We ran SevenNet-0 (machine-learned potential) on rutile VO2 (+1.5% biaxial strain in the (110) plane) and found that its frequency of the lowest Γ-point optical mode (negative values denote imaginary frequencies) is -138.8 1/cm.
We ran DFT (r2SCAN) on Ta3Nb4 in I4/mmm (+1.5% biaxial strain in the (110) plane, other dimensions held) and found that its frequency of the lowest Γ-point optical mode (negative values denote imaginary frequencies) is 32.70 1/cm.
We ran DFT (r2SCAN) on Ti2Ni3Al in P4/mmm and found that its frequency of the lowest Γ-point optical mode (negative values denote imaginary frequencies) is 17.62 1/cm.
When Cd6STe5 in C222 is calculated with PET-OMAD-S (machine-learned potential), the frequency of the lowest Γ-point optical mode (negative values denote imaginary frequencies) is 32.81 1/cm, the isotropic average of the lattice thermal conductivity tensor at 300 K is 3.305 W/m·K and the mean phonon thermal conductivity κ_ph at 300 K, excluding phonon-isotope scattering is 3.340 W/m·K.
We ran hybrid DFT (HSE06) on SrHgSn in P6_3mc (+2% uniaxial strain along [0001], other dimensions held) and found that its frequency of the lowest Γ-point optical mode (negative values denote imaginary frequencies) is 43.18 1/cm.
When D019 Fe3Ga (+1.6% biaxial strain in the (10-10) plane) is calculated with PET-OMat-S (machine-learned potential), the frequency of the lowest Γ-point optical mode (negative values denote imaginary frequencies) is 112.2 1/cm.
We ran PET-OMat-S (machine-learned potential) on ScGaN2 in R3m and found that its frequency of the lowest Γ-point optical mode (negative values denote imaginary frequencies) is 81.76 1/cm.
We ran HSE06+D3 on B2ClBr5 in Pm (at 4 GPa) and found that its frequency of the lowest Γ-point optical mode (negative values denote imaginary frequencies) is 46.92 1/cm.
We ran DFT (PBEsol) on BaReN3 in Cmcm (on the lattice of BaMnN3) and found that its frequency of the lowest Γ-point optical mode (negative values denote imaginary frequencies) is 90.30 1/cm.
When black orthorhombic CsPbI3 is calculated with CHGNet 0.3.0+D3(BJ) (machine-learned potential), the frequency of the lowest Γ-point optical mode (negative values denote imaginary frequencies) is 13.01 1/cm.
When ZrNi2Hg3 in P6/mmm is calculated with DFT (PBEsol) (remark: doubtful: two programs disagree under PBEsol), the frequency of the lowest Γ-point optical mode (negative values denote imaginary frequencies) is -62.25 1/cm.
We ran hybrid DFT (HSE06) on Os4Al3Si in P4/mmm (on the lattice of Fe4Al3Si) (remark: doubtful: a control may not isolate what it is meant to, or may not be quite as described) and found that its frequency of the lowest Γ-point optical mode (negative values denote imaginary frequencies) is 105.0 1/cm.